Calculated properties

hydroxylated α-cristobalite SiO₂(101) with 4.9 single silanols per nm², reaction O-Hf(C5H5)2Me* + H2O → O-Hf(C5H5)2(OH)* + CH4 (co-reactant's ligand exchange; following O-H* + HfCp2Me2 → O-Hf(C5H5)2Me* + CH4; the grafted Hf is bonded to one O of the surface), lateral cell area of 1.63 nm² by transition-state theory on HSE06-D3(BJ)//r²SCAN+rVV10 (remark: r2SCAN+rVV10 missed its lab check on barriers; the saddle may be that of another motion) => log10 r (r in s⁻¹ per free site), from the gas phase at 1 Torr and 100 °C -4.8, log10 r (r in s⁻¹ per free site), from the gas phase at 1 Torr and 200 °C -3.4, log10 r (r in s⁻¹ per free site), from the gas phase at 1 Torr and 300 °C -2.4, log10 r (r in s⁻¹ per free site), from the gas phase at 1 Torr and 400 °C -1.8, log10[k(100 °C)/s⁻¹], starting from the adsorbed state -1.7, log10[k(200 °C)/s⁻¹], starting from the adsorbed state 1.4
Ge(100)-(2×1), with one Br on each dimer atom, etch step (*Ge)2(*GeBr)GeBr + HCl(g) → (*Ge)2GeBrCl + *GeHBr (HCl breaking the Ge-Ge dimer bond), 1.28 nm² cell by transition-state theory on HSE06-D3(BJ)//r²SCAN+rVV10 (remark: r2SCAN+rVV10 missed its lab check on barriers) => log₁₀ of the barrier-crossing rate (s⁻¹ per free site) from the gas phase at 25 °C and 1 Torr -26.4, log₁₀ of the barrier-crossing rate (s⁻¹ per free site) from the gas phase at 250 °C and 1 Torr -13.8, log₁₀ of the barrier-crossing rate (s⁻¹ per free site) from the gas phase at 600 °C and 1 Torr -6.9, log base 10 of the per-second reaction rate constant of the adsorbed species at 25 °C -20.6, log base 10 of the per-second reaction rate constant of the adsorbed species at 250 °C -6.9